DFT results

F_{i} in Sc3Ru2Zn [P4/mmm] was studied in r2SCAN, where its F binding energy (one added atom) equals 3.50 eV, its relaxation volume of one F interstitial equals 8.7 Å3 and its change in total magnetization of the cell upon insertion of one F atom equals 0.00 μ_B.
Within r2SCAN, interstitial F in La2NiGa [P21/m] is found to have a F binding energy (one added atom) of 5.00 eV, a relaxation volume of one F interstitial of 9.7 Å3 and a change in total magnetization of the cell upon insertion of one F atom of 0.00 μ_B.
Within r2SCAN, interstitial F in Ti2InN [P63/mmc] is found to have a F binding energy (one added atom) of 2.17 eV, a relaxation volume of one F interstitial of 12.6 Å3 and a change in total magnetization of the cell upon insertion of one F atom of 0.00 μ_B.
Within r2SCAN, F_{i} in Gd3AlO6 [Cmc2_1] (remark: may include the filling of a band) is found to have a F binding energy (one added atom) of 0.96 eV.
Interstitial F in Nb10Ge7 [P-31m] was studied in r2SCAN, where its F binding energy (one added atom) equals 1.46 eV, its relaxation volume of one F interstitial equals 8.1 Å3 and its change in total magnetization of the cell upon insertion of one F atom equals 0.00 μ_B.
F_{i} in hexagonal PdTe was studied in r2SCAN, where its F binding energy (one added atom) equals 1.30 eV, its relaxation volume of one F interstitial equals 12.6 Å3 and its change in total magnetization of the cell upon insertion of one F atom equals 0.00 μ_B.
F_{i} in Ge2AsTe6 [C2/c] was studied in r2SCAN+rVV10 (remark: with the framework broken), where its F binding energy (one added atom) equals 2.58 eV.
Interstitial F in NiSi64 [R-3m] was studied in r2SCAN (remark: may include the filling of a band, with the framework broken), where its F binding energy (one added atom) equals 1.67 eV.
Within r2SCAN, F_{i} in ScHf5 [P-62m] is found to have a F binding energy (one added atom) of 4.10 eV, a relaxation volume of one F interstitial of 6.5 Å3 and a change in total magnetization of the cell upon insertion of one F atom of 0.00 μ_B.
F_{i} in Mg2Ag3Ga [Cmmm] was studied in r2SCAN, where its F binding energy (one added atom) equals 3.57 eV, its relaxation volume of one F interstitial equals 16.6 Å3 and its change in total magnetization of the cell upon insertion of one F atom equals 0.00 μ_B.
Interstitial F in eta-Ta2N3 [Pnma] was studied in r2SCAN (remark: with one N atom pushed out of its site, with the framework broken), where its F binding energy (one added atom) equals 0.25 eV.
F_{i} in ordered CdTe0.5Se0.5 [P-4m2] was studied in r2SCAN+rVV10, where its F binding energy (one added atom) equals 2.37 eV, its relaxation volume of one F interstitial equals -0.8 Å3 and its change in total magnetization of the cell upon insertion of one F atom equals 0.00 μ_B.